Q: What does DD-RSH-CAM give for Na on Al's site in In3AlAs4 (P-43m) (an ordered alloy) (remark: may be too deep; not converged with the cell's size; a charge may not be stable)?
A: The ZPL position for electron capture by a center of charge -1 is 0.60 eV, the relaxation energy E_rel (electron capture, initial charge -1) is 0.24 eV, the mean phonon energy ħω for electron capture at q = -1 is 15 meV, the lower-bound Huang-Rhys factor for capture of an electron by the defect with charge -1 is 15.4, the classical electron capture barrier ΔE_b (initial charge -1) is 0.14 eV and the emission maximum assuming radiative electron capture by a center of charge -1 is 0.37 eV.

Task: estimate the DD-RSH-CAM result for a boron interstitial in zinc-blende ZnSe (remark: a lower state may be missing; this method missed its lab check on levels).
Answer: zero-phonon line for hole capture in charge state 0 2.37 eV, E_rel (h⁺ capture at q = 0) 1.15 eV, PL peak position for radiative hole capture by the 0 charge state 1.22 eV and luminescence band width at 300 K for capture of a hole by the defect with charge 0 0.61 eV

Task: estimate the DD-RSH-CAM result for Zr on Mo's site in 2H-MoSe2 (P63/mmc).
Answer: ZPL position for electron capture by a center of charge -1 0.70 eV, relaxation energy E_rel (electron capture, initial charge -1) 0.02 eV, emission maximum assuming radiative electron capture by a center of charge -1 0.69 eV and 300 K emission peak width (FWHM) for capture of a CBM electron by the -1 charge state 0.07 eV

Q: What does DD-RSH-CAM give for a substitutional gadolinium atom in cubic diamond (C) (remark: not converged with the cell's size; this method missed its lab check on levels)?
A: The ZPL position for electron capture by a center of charge 0 is 3.09 eV, the relaxation energy E_rel (electron capture, initial charge 0) is 0.38 eV, the mean phonon energy ħω for electron capture at q = 0 is 69 meV, the classical electron capture barrier ΔE_b (initial charge 0) is 4.88 eV, the emission maximum assuming radiative electron capture by a center of charge 0 is 2.71 eV and the 300 K emission peak width (FWHM) for capture of a CBM electron by the 0 charge state is 0.41 eV.

Task: estimate the r2SCAN with HSE06 band edges result for an iron interstitial in B3 AlAs (remark: a lower state may be missing).
Answer: zero-phonon line for hole capture in charge state 0 1.33 eV, E_rel (h⁺ capture at q = 0) 0.22 eV, mean energy of the phonons coupled to hole capture by a centre of charge 0 39 meV, Huang–Rhys factor S (lower bound, hole capture, q = 0) 5.6, classical activation energy for non-radiative capture of a hole by the defect with charge 0 1.39 eV and luminescence band width at 300 K for capture of a hole by the defect with charge 0 0.27 eV

Q: What does DD-RSH-CAM give for substitutional magnesium on the gallium site in GaAl7N8 (Cm) (an ordered alloy) (remark: this method missed its lab check on levels)?
A: The ZPL position for electron capture by a center of charge 0 is 4.73 eV, the relaxation energy E_rel (electron capture, initial charge 0) is 0.87 eV, the mean phonon energy ħω for electron capture at q = 0 is 74 meV, the lower-bound Huang-Rhys factor for capture of an electron by the defect with charge 0 is 11.8, the classical electron capture barrier ΔE_b (initial charge 0) is 4.29 eV and the emission maximum assuming radiative electron capture by a center of charge 0 is 3.86 eV.

Q: What does r2SCAN+rVV10 with HSE06 band edges give for substitutional boron on the selenium site in gamma-InSe (on the 3a site with 3 In neighbours at a mean 2.65 Å)?
A: The ZPL position for electron capture by a center of charge 0 is 0.77 eV, the relaxation energy E_rel (electron capture, initial charge 0) is 0.28 eV, the mean phonon energy ħω for electron capture at q = 0 is 25 meV, the lower-bound Huang-Rhys factor for capture of an electron by the defect with charge 0 is 11.3, the classical electron capture barrier ΔE_b (initial charge 0) is 0.22 eV and the 300 K emission peak width (FWHM) for capture of a CBM electron by the 0 charge state is 0.29 eV.

Task: estimate the hybrid DFT (HSE06) result for a copper interstitial in rutile SnO2 (remark: a lower state may be missing; this method missed its lab check on levels).
Answer: zero-phonon line for hole capture in charge state +1 2.30 eV, E_rel (h⁺ capture at q = +1) 1.18 eV, mean energy of the phonons coupled to hole capture by a centre of charge +1 57 meV, Huang–Rhys factor S (lower bound, hole capture, q = +1) 20.8, classical activation energy for non-radiative capture of a hole by the defect with charge +1 0.27 eV and PL peak position for radiative hole capture by the +1 charge state 1.12 eV

Q: What does DD-RSH-CAM give for Ag on Si's site in β-Si3N4 (P63/m)?
A: The zero-phonon line for hole capture in charge state -3 is 3.76 eV, the E_rel (h⁺ capture at q = -3) is 0.75 eV, the mean energy of the phonons coupled to hole capture by a centre of charge -3 is 93 meV, the Huang–Rhys factor S (lower bound, hole capture, q = -3) is 8.1, the classical activation energy for non-radiative capture of a hole by the defect with charge -3 is 3.01 eV and the PL peak position for radiative hole capture by the -3 charge state is 3.01 eV.

Task: estimate the hybrid DFT (HSE06) result for a manganese interstitial in anatase (TiO2) (remark: a lower state may be missing; this method missed its lab check on levels).
Answer: ZPL position for electron capture by a center of charge +4 2.27 eV, relaxation energy E_rel (electron capture, initial charge +4) 1.42 eV, mean phonon energy ħω for electron capture at q = +4 74 meV, lower-bound Huang-Rhys factor for capture of an electron by the defect with charge +4 19.1, classical electron capture barrier ΔE_b (initial charge +4) 0.13 eV and emission maximum assuming radiative electron capture by a center of charge +4 0.85 eV

Q: What does r2SCAN+rVV10 with HSE06 band edges give for a nitrogen interstitial in ZnTe (F-43m) (remark: a lower state may be missing)?
A: The ZPL position for electron capture by a center of charge 0 is 1.30 eV, the relaxation energy E_rel (electron capture, initial charge 0) is 0.29 eV, the mean phonon energy ħω for electron capture at q = 0 is 25 meV, the classical electron capture barrier ΔE_b (initial charge 0) is 0.86 eV and the 300 K emission peak width (FWHM) for capture of a CBM electron by the 0 charge state is 0.30 eV.

Q: What does r2SCAN with HSE06 band edges give for interstitial W in 3C-SiC (F-43m) (remark: a lower state may be missing)?
A: The zero-phonon line for hole capture in charge state +1 is 1.14 eV, the E_rel (h⁺ capture at q = +1) is 0.34 eV, the mean energy of the phonons coupled to hole capture by a centre of charge +1 is 69 meV, the Huang–Rhys factor S (lower bound, hole capture, q = +1) is 5.0, the classical activation energy for non-radiative capture of a hole by the defect with charge +1 is 0.47 eV and the luminescence band width at 300 K for capture of a hole by the defect with charge +1 is 0.39 eV.

Task: estimate the r2SCAN with HSE06 band edges result for interstitial N in YAG (Y3Al5O12) (Ia-3d) (remark: a lower state may be missing).
Answer: zero-phonon line for hole capture in charge state -1 3.41 eV, E_rel (h⁺ capture at q = -1) 1.34 eV, mean energy of the phonons coupled to hole capture by a centre of charge -1 71 meV, Huang–Rhys factor S (lower bound, hole capture, q = -1) 19.0, classical activation energy for non-radiative capture of a hole by the defect with charge -1 0.79 eV and luminescence band width at 300 K for capture of a hole by the defect with charge -1 0.78 eV

Q: What does DD-RSH-CAM give for interstitial Ta in Dy2O3 (Ia-3) (remark: a lower state may be missing; an unsure finite-size correction; a charge may not be stable; this method missed its lab check on levels)?
A: The zero-phonon line for hole capture in charge state +4 is 3.66 eV, the E_rel (h⁺ capture at q = +4) is 1.19 eV, the mean energy of the phonons coupled to hole capture by a centre of charge +4 is 67 meV, the Huang–Rhys factor S (lower bound, hole capture, q = +4) is 17.7, the classical activation energy for non-radiative capture of a hole by the defect with charge +4 is 1.29 eV and the PL peak position for radiative hole capture by the +4 charge state is 2.48 eV.

Q: What does hybrid DFT (HSE06) give for substitutional arsenic on the nitrogen site in wurtzite InN (P63mc) (remark: an unsure finite-size correction; not converged with the cell's size; this method missed its lab check on levels)?
A: The ZPL position for electron capture by a center of charge +1 is 0.47 eV, the relaxation energy E_rel (electron capture, initial charge +1) is 0.31 eV, the mean phonon energy ħω for electron capture at q = +1 is 45 meV, the lower-bound Huang-Rhys factor for capture of an electron by the defect with charge +1 is 6.7 and the classical electron capture barrier ΔE_b (initial charge +1) is 0.02 eV.

Task: estimate the r2SCAN with HSE06 band edges result for substitutional silver on the aluminum site in CuAu-ordered GaAlAs2 (P-4m2) (an ordered alloy).
Answer: zero-phonon line for hole capture in charge state -2 0.93 eV, E_rel (h⁺ capture at q = -2) 0.09 eV and luminescence band width at 300 K for capture of a hole by the defect with charge -2 0.16 eV

Task: estimate the hybrid DFT (HSE06) result for Al on Ge's site in α-GeSe (Pnma) (remark: a charge may not be stable; not checked against measurements).
Answer: zero-phonon line for hole capture in charge state -1 0.72 eV, E_rel (h⁺ capture at q = -1) 0.44 eV, mean energy of the phonons coupled to hole capture by a centre of charge -1 13 meV, Huang–Rhys factor S (lower bound, hole capture, q = -1) 33.6 and classical activation energy for non-radiative capture of a hole by the defect with charge -1 0.04 eV

Q: What does hybrid DFT (HSE06) give for interstitial W in h-BN (P63/mmc) (remark: a lower state may be missing; this method missed its lab check on levels)?
A: The zero-phonon line for hole capture in charge state 0 is 2.79 eV, the E_rel (h⁺ capture at q = 0) is 0.30 eV, the mean energy of the phonons coupled to hole capture by a centre of charge 0 is 130 meV, the Huang–Rhys factor S (lower bound, hole capture, q = 0) is 2.3, the classical activation energy for non-radiative capture of a hole by the defect with charge 0 is 5.16 eV and the PL peak position for radiative hole capture by the 0 charge state is 2.49 eV.

Q: What does r2SCAN with HSE06 band edges give for Pt on Ge's site in diamond-cubic Ge (Fd-3m) (remark: an unsure finite-size correction; this method missed its lab check on levels)?
A: The zero-phonon line for hole capture in charge state -1 is 0.48 eV.

Q: What does DD-RSH-CAM give for substitutional gold on the gallium site in beta-Ga2O3 (C2/m) (on the 4i site with 6 O neighbours at a mean 2.00 Å)?
A: The ZPL position for electron capture by a center of charge +1 is 2.88 eV, the relaxation energy E_rel (electron capture, initial charge +1) is 1.29 eV, the mean phonon energy ħω for electron capture at q = +1 is 65 meV, the lower-bound Huang-Rhys factor for capture of an electron by the defect with charge +1 is 19.8, the classical electron capture barrier ΔE_b (initial charge +1) is 0.49 eV and the emission maximum assuming radiative electron capture by a center of charge +1 is 1.59 eV.

Q: What does r2SCAN+rVV10 with HSE06 band edges give for substitutional phosphorus on the selenium site in GeAsSe (Pnna) (remark: this method missed its lab check on levels)?
A: The ZPL position for electron capture by a center of charge 0 is 1.19 eV, the relaxation energy E_rel (electron capture, initial charge 0) is 0.19 eV, the mean phonon energy ħω for electron capture at q = 0 is 26 meV, the lower-bound Huang-Rhys factor for capture of an electron by the defect with charge 0 is 7.1, the classical electron capture barrier ΔE_b (initial charge 0) is 1.37 eV and the 300 K emission peak width (FWHM) for capture of a CBM electron by the 0 charge state is 0.24 eV.

Task: estimate the r2SCAN with HSE06 band edges result for substitutional sulfur on the oxygen site in B-Ta2O5 (on the 4e site with 2 Ta neighbours at a mean 1.91 Å).
Answer: ZPL position for electron capture by a center of charge +1 2.81 eV, relaxation energy E_rel (electron capture, initial charge +1) 0.99 eV, mean phonon energy ħω for electron capture at q = +1 56 meV, lower-bound Huang-Rhys factor for capture of an electron by the defect with charge +1 17.7, classical electron capture barrier ΔE_b (initial charge +1) 0.85 eV and 300 K emission peak width (FWHM) for capture of a CBM electron by the +1 charge state 0.62 eV

Task: estimate the hybrid DFT (HSE06) result for substitutional arsenic on the oxygen site in rutile GeO2 (P42/mnm) (remark: not checked against measurements).
Answer: zero-phonon line for hole capture in charge state -1 3.48 eV, E_rel (h⁺ capture at q = -1) 0.99 eV, mean energy of the phonons coupled to hole capture by a centre of charge -1 62 meV, Huang–Rhys factor S (lower bound, hole capture, q = -1) 15.9, classical activation energy for non-radiative capture of a hole by the defect with charge -1 1.57 eV and PL peak position for radiative hole capture by the -1 charge state 2.49 eV

Q: What does hybrid DFT (HSE06) give for a titanium interstitial in HfO2 (P42/nmc) (remark: a lower state may be missing; this method missed its lab check on levels)?
A: The zero-phonon line for hole capture in charge state +3 is 3.34 eV, the E_rel (h⁺ capture at q = +3) is 1.18 eV, the mean energy of the phonons coupled to hole capture by a centre of charge +3 is 63 meV, the classical activation energy for non-radiative capture of a hole by the defect with charge +3 is 0.98 eV, the PL peak position for radiative hole capture by the +3 charge state is 2.15 eV and the luminescence band width at 300 K for capture of a hole by the defect with charge +3 is 0.70 eV.

Task: estimate the DD-RSH-CAM result for substitutional nitrogen on the sulfur site in wurtzite CdS (remark: this method missed its lab check on levels).
Answer: ZPL position for electron capture by a center of charge 0 1.64 eV, relaxation energy E_rel (electron capture, initial charge 0) 0.84 eV, mean phonon energy ħω for electron capture at q = 0 24 meV, lower-bound Huang-Rhys factor for capture of an electron by the defect with charge 0 34.2, classical electron capture barrier ΔE_b (initial charge 0) 0.19 eV and emission maximum assuming radiative electron capture by a center of charge 0 0.81 eV

Task: estimate the r2SCAN with HSE06 band edges result for Co on Zn's site in ZnInGaO4 (R3m) (remark: this method missed its lab check on levels).
Answer: zero-phonon line for hole capture in charge state 0 1.97 eV, E_rel (h⁺ capture at q = 0) 0.75 eV, mean energy of the phonons coupled to hole capture by a centre of charge 0 62 meV, Huang–Rhys factor S (lower bound, hole capture, q = 0) 12.2, classical activation energy for non-radiative capture of a hole by the defect with charge 0 0.50 eV and luminescence band width at 300 K for capture of a hole by the defect with charge 0 0.56 eV

Q: What does hybrid DFT (HSE06) give for substitutional magnesium on the molybdenum site in molybdenite (MoS2) (P63/mmc) (remark: the carriers may be the host's own)?
A: The zero-phonon line for hole capture in charge state -2 is 0.89 eV, the E_rel (h⁺ capture at q = -2) is 0.02 eV, the PL peak position for radiative hole capture by the -2 charge state is 0.87 eV and the luminescence band width at 300 K for capture of a hole by the defect with charge -2 is 0.07 eV.

Task: estimate the DD-RSH-CAM result for Na on Si's site in diamond cubic Si (Fd-3m).
Answer: ZPL position for electron capture by a center of charge +1 0.67 eV, relaxation energy E_rel (electron capture, initial charge +1) 0.05 eV, emission maximum assuming radiative electron capture by a center of charge +1 0.62 eV and 300 K emission peak width (FWHM) for capture of a CBM electron by the +1 charge state 0.12 eV

Q: What does DD-RSH-CAM give for Gd on Hf's site in HfZrO4 (Cmmm) (remark: a lower state may be missing; this method missed its lab check on levels)?
A: The ZPL position for electron capture by a center of charge 0 is 5.11 eV, the relaxation energy E_rel (electron capture, initial charge 0) is 1.60 eV, the mean phonon energy ħω for electron capture at q = 0 is 48 meV, the lower-bound Huang-Rhys factor for capture of an electron by the defect with charge 0 is 33.4, the classical electron capture barrier ΔE_b (initial charge 0) is 1.92 eV and the emission maximum assuming radiative electron capture by a center of charge 0 is 3.51 eV.

Q: What does DD-RSH-CAM give for substitutional platinum on the aluminum site in wurtzite AlN?
A: The zero-phonon line for hole capture in charge state -1 is 3.39 eV, the E_rel (h⁺ capture at q = -1) is 0.60 eV, the mean energy of the phonons coupled to hole capture by a centre of charge -1 is 78 meV, the Huang–Rhys factor S (lower bound, hole capture, q = -1) is 7.8, the classical activation energy for non-radiative capture of a hole by the defect with charge -1 is 3.20 eV and the PL peak position for radiative hole capture by the -1 charge state is 2.78 eV.

Task: estimate the DD-RSH-CAM result for a sodium interstitial in α-quartz SiO2 (remark: a lower state may be missing; this method missed its lab check on levels).
Answer: zero-phonon line for hole capture in charge state 0 9.96 eV, E_rel (h⁺ capture at q = 0) 3.14 eV, mean energy of the phonons coupled to hole capture by a centre of charge 0 73 meV, Huang–Rhys factor S (lower bound, hole capture, q = 0) 43.0, classical activation energy for non-radiative capture of a hole by the defect with charge 0 3.70 eV and PL peak position for radiative hole capture by the 0 charge state 6.82 eV

Task: estimate the DD-RSH-CAM result for substitutional phosphorus on the selenium site in wurtzite CdSe (P63mc) (remark: a lower state may be missing; a charge may not be stable; this method missed its lab check on levels).
Answer: ZPL position for electron capture by a center of charge 0 1.35 eV, relaxation energy E_rel (electron capture, initial charge 0) 0.37 eV, mean phonon energy ħω for electron capture at q = 0 21 meV, lower-bound Huang-Rhys factor for capture of an electron by the defect with charge 0 17.4, classical electron capture barrier ΔE_b (initial charge 0) 0.64 eV and emission maximum assuming radiative electron capture by a center of charge 0 0.98 eV